Computed values

We ran r²SCAN+rVV10 on rev-vdW-DF2 geometries on an ordered monolayer of the phosphonic acid C2H7O3P (R-PO(OH)2 → RPO3H* + ½ H2, R = ethyl) on bare Ir(111) (4.49 molecules per nm², 2 per cell) (remark: not checked against measurements; a thicker slab probably binds a little more strongly) and found that its reaction energy per molecule relative to the uncoated surface and gas-phase molecules (negative = favorable) is -1.62 eV. When an ordered monolayer of the phosphonic acid C10H6F17O3P (R-PO(OH)2 → RPO3H* + H*, R = 1H,1H,2H,2H-perfluorodecyl, H* on a surface anion) on uncoated MgO(100) substrate (packing density 3.79 molecules/nm², 2 per supercell) is calculated with rev-vdW-DF2 (remark: not checked against measurements; protons moved, so the layer isn't quite the equation's product; the molecules pull a cation off the surface, and may etch it), the reaction energy per molecule relative to the uncoated surface and gas-phase molecules (negative = favorable) is -3.10 eV and the ΔE_rxn per unit area (vs uncoated surface + gas, negative if exothermic) is -11.7 eV/nm². When an ordered monolayer of the alcohol C10H5F17O (R-OH → RO* + H*, R = 1H,1H,2H,2H-perfluorodecyl, H* on a surface anion) on clean wurtzite ZnO(101̄0) slab (packing density 1.99 molecules/nm², 1 per supercell) is calculated with rev-vdW-DF2 (remark: not checked against measurements), the reaction energy per molecule relative to the uncoated surface and gas-phase molecules (negative = favorable) is -2.05 eV and the ΔE_rxn per unit area (vs uncoated surface + gas, negative if exothermic) is -4.1 eV/nm². We ran rev-vdW-DF2 on an ordered monolayer of the carboxylic acid C8H8O2 (R-COOH → RCOO* + H*, R = benzyl, H* on a surface anion) on clean rutile TiO₂ (110) surface (packing density 2.61 molecules/nm², 1 per supercell) (remark: not checked against measurements; sensitive to the slab's thickness) and found that its reaction energy per molecule relative to the uncoated surface and gas-phase molecules (negative = favorable) is -2.19 eV and its ΔE_rxn per unit area (vs uncoated surface + gas, negative if exothermic) is -5.7 eV/nm². When an ordered monolayer of the alkyne C12H5F17 (R-C≡CH → RCC* + ½ H2, R = 1H,1H,2H,2H-perfluorodecyl) on clean silver (111) surface (packing density 2.32 molecules/nm², 1 per supercell) is calculated with BEEF-vdW on rev-vdW-DF2 geometries (remark: not checked against measurements), the reaction energy per molecule relative to the uncoated surface and gas-phase molecules (negative = favorable) is -0.47 eV and the work function Φ of the uncoated substrate is 4.63 eV. When an ordered monolayer of the alcohol C4H10O (R-OH → RO* + ½ H2, R = butyl) on clean nickel (111) surface (packing density 5.5 molecules/nm², 2 per supercell) is calculated with optB88-vdW on rev-vdW-DF2 geometries (remark: not checked against measurements), the reaction energy per molecule relative to the uncoated surface and gas-phase molecules (negative = favorable) is -0.88 eV. We ran rev-vdW-DF2 on an ordered monolayer of the carboxylic acid C11H5F17O2 (R-COOH → RCOO* + H*, R = 1H,1H,2H,2H-perfluorodecyl, H* on a surface anion) on bare GaN(10-10) (2.03 molecules per nm², 1 per cell) (remark: not checked against measurements) and found that its reaction energy per molecule relative to the uncoated surface and gas-phase molecules (negative = favorable) is -4.07 eV and its ΔE_rxn per unit area (vs uncoated surface + gas, negative if exothermic) is -8.2 eV/nm². We ran r²SCAN+rVV10 on rev-vdW-DF2 geometries on an ordered monolayer of the carboxylic acid C9H18O2 (R-COOH → RCOO* + H*, R = octyl, H* on a surface anion) on bare hexagonal La2O3(0001) (3.74 molecules per nm², 2 per cell) (remark: not checked against measurements; includes a rearrangement of the surface) and found that its reaction energy per molecule relative to the uncoated surface and gas-phase molecules (negative = favorable) is -2.77 eV. We ran rev-vdW-DF2 on an ordered monolayer of the thiol C11H24OS (R-SH → RS* + H*, R = 11-hydroxyundecyl, H* on a surface anion) on uncoated AlN(101̄0) substrate (packing density 3.24 molecules/nm², 1 per supercell) (remark: not checked against measurements) and found that its reaction energy per molecule relative to the uncoated surface and gas-phase molecules (negative = favorable) is -3.89 eV and its ΔE_rxn per unit area (vs uncoated surface + gas, negative if exothermic) is -12.6 eV/nm². We ran BEEF-vdW on rev-vdW-DF2 geometries on an ordered monolayer of the aminosilane C22H49NSi (O-H* + R-SiMe2(NMe2) → O-SiMe2R* + HNMe2, R = octadecyl) on hydroxylated (11̄02) surface of α-Al₂O₃, with 4.1 terminal and 4.1 bridging OH per square nanometre (packing density 2.05 molecules/nm², 1 per supercell) (remark: not checked against measurements) and found that its reaction energy per molecule relative to the uncoated surface and gas-phase molecules (negative = favorable) is -2.17 eV. When an ordered monolayer of the alcohol C18H38O (R-OH → RO* + ½ H2, R = octadecyl) on clean tantalum (110) surface (packing density 5.21 molecules/nm², 2 per supercell) is calculated with BEEF-vdW on rev-vdW-DF2 geometries (remark: not checked against measurements), the reaction energy per molecule relative to the uncoated surface and gas-phase molecules (negative = favorable) is -2.98 eV and the work function Φ of the uncoated substrate is 5.01 eV. When an ordered monolayer of the aminosilane C22H49NSi (O-H* + R-SiMe2(NMe2) → O-SiMe2R* + HNMe2, R = octadecyl) on hydroxylated rutile SnO2(110), with 4.7 terminal OH and 4.7 bridging OH per nm² (packing density 2.33 molecules/nm², 1 per supercell) is calculated with BEEF-vdW on rev-vdW-DF2 geometries (remark: not checked against measurements; sensitive to the slab's thickness), the reaction energy per molecule relative to the uncoated surface and gas-phase molecules (negative = favorable) is -1.67 eV.